Simulation summary

Q: What does GGA-PBEsol give for Ga_Au in Ag3Au (space group P63/mmc, No. 194) (on 1 of 6 sublattice sites)?
A: The cell length a is 5.710 Å, the cell parameter along the c axis is 4.721 Å, the mean distance between the dopant and its 12 nearest neighbours is 2.853 Å and the per-atom volume change ΔV/V_0 is -0.299 %.

Task: estimate the GGA-PBEsol result for Zr_Lu in GaLuO3 (space group P3m1, No. 156) (14.3% Zr-doped, at a (0001) biaxial strain of -3.6% (ordered structure's axes)) (remark: doubtful).
Answer: total spin moment per cell 0.331 μB and highest spin magnetic moment among all atomic sites 0.017 μB

Task: estimate the r²SCAN result for the (110) surface of RhTaO4 (space group I41md) (4.7 Å film).
Answer: calculated E_g 1.26 eV

Q: What does r²SCAN give for a (111) slab of Au3Cu (space group Pm-3m, No. 221) (11.5-Å-thick slab) (remark: doubtful)?
A: The density of states within about 0.2 eV of the Fermi energy is 0.410 states/eV per atom.